CCHCHCHCHCC* → CCCHCHCHCC* + H* on Mo(110) | harmonic transition-state theory on r2SCAN+rVV10//rev-vdW-DF2 (remark: the same calculation in rev-vdW-DF2 missed its lab check on barriers) | log10 of the forward rate constant in s⁻¹ (200 °C): 4.5 | log10 of the forward rate constant in s⁻¹ (300 °C): 6.0 | log10 of the forward rate constant in s⁻¹ (400 °C): 7.1 | log10 of the backward rate constant in s⁻¹ (300 °C, per site at unit coverages): 2.9